DFT results

Ba6Ni5O15 (space group R32), Ag substituting for Ni (site 2 of 3), 1 in 5; SOGGA11 (remark: doubtful: it includes the strain energy of another functional's geometry); substitution energy 3.16 eV
Mo₂Si (space group #140), Nb incorporated on the Mo sublattice (Nb(Mo)), 1 in 16; PET-OMat-S (machine-learned potential); substitution energy -0.39 eV
CrMnO4 (space group Cmcm), Sc substituting for Cr, 1 in 6; HSEsol (remark: not the ground state); net spin moment of the cell 27 μB; largest spin moment on one atom 4.188 μB
SrY2F8 (space group C2); r2SCAN; calculated widest gap near the Fermi level 7.488 eV; calculated gap between filled and empty levels 7.488 eV
MgPt₂Ni (space group #139); SevenNet-l3i5 (machine-learned potential); elastic constant C44 81.94 GPa; Poisson's ratio (Hill average) 0.351; longitudinal speed of sound in a polycrystal 4.307 km/s; transverse speed of sound in a polycrystal 2.061 km/s; elastic Debye temperature 282.2 K
V2Co (space group I4/mcm); r2SCAN-L; density of states within about 0.4 eV of the Fermi level 1.181 states/eV per atom
Ca₂Zn₃Al (space group #8); PBEsol; density of states within about 0.4 eV of the Fermi level 0.492 states/eV per atom
ScSeS (space group C2/m); PBEsol; density of states within about 0.2 eV of the Fermi level 0.102 states/eV per atom
Mn₂Cr₃AlSe₈ (space group #166); AM05+U; largest spin moment on one atom 4.477 μB
ordered FeSi₀.₇₅Ge₀.₂₅ (space group #229); r2SCAN (remark: doubtful); density of states within about 0.4 eV of the Fermi level 0.487 states/eV per atom
Y₃PdAl₃Si₂ (space group #189); r2SCAN; density of states within about 0.2 eV of the Fermi level 0.372 states/eV per atom
Y2Se3 (space group C2/c), (010) surface, 18.0 Å film; r2SCAN; electron affinity 3.66 eV
ordered TiPtGe₀.₇₅Si₀.₂₅ (space group #160), Cu incorporated on the Pt sublattice (Cu(Pt)) (site 4 of 4), 1 in 12; r2SCAN (remark: doubtful); net spin moment of the cell 1 μB; largest spin moment on one atom 0.165 μB
BaGa₂Ge₂ (space group #63), neutral Ba vacancy (V(Ba)), 30-atom cell; PBEsol; density of states within about 0.4 eV of the Fermi level 0.247 states/eV per atom
ordered In₀.₃₇₅Ga₀.₆₂₅P₀.₈₇₅As₀.₁₂₅ (space group #25), Al incorporated on the Ga sublattice (Al(Ga)) (site 4 of 5), 1 in 10; r2SCAN+rVV10; substitution energy -0.40 eV
Sn₃S₃Se₂Te (space group #8), freestanding sheet, 1 layer; r2SCAN+D3(BJ) (remark: doubtful); electron affinity 5.51 eV
NbRhCo4 (space group F-43m), neutral N interstitial, 24-atom cell; r2SCAN; largest shift of a host atom 0.379 Å
α-tantalum (311), 4.5 Å film; PBEsol; work function 3.92 eV [experiment: Ta (bcc (A2), Im-3m): work function = 4.3 eV (photoemission)]
TiTe2 (space group P63mc), sheet, 3 layers; rVV10; cleavage energy 0.46 J/m²
Rb₂K₂CdP₂ (space group #166), Ba incorporated on the Rb sublattice (Ba(Rb)), 1 in 8; optB88-vdW (remark: doubtful: it includes the strain energy of another functional's geometry); substitution energy -0.33 eV
In₂Ga₄Te₅Se, I incorporated on the Te sublattice (I(Te)) (site 3 of 5) in a sheet, 1 in 15; PBEsol (remark: doubtful); substitution energy 0.46 eV
Pt₄Ni₃Sn (100) (space group #139), 3.9 Å film; PBEsol; net magnetic moment 0.36 μB per atom
MgCdZnSe₃ (space group #156), neutral antisite Cd on the Zn sublattice (Cd(Zn)) (site 2 of 2), 48-atom cell; r2SCAN; mean outward shift of the defect site's first shell of neighbours 0.140 Å; largest shift of a host atom 0.172 Å
ZrTi₂TaN₄ (space group #10), O incorporated on the N sublattice (O(N)) (next to 2 Ta, 3 Ti and 1 Zr), 1 in 16; r2SCAN; lattice constant a 5.352 Å; lattice constant b 3.097 Å; lattice constant c 5.355 Å; mean distance from the doped site to its 6 nearest neighbours 2.336 Å; change in volume per atom 0.562 %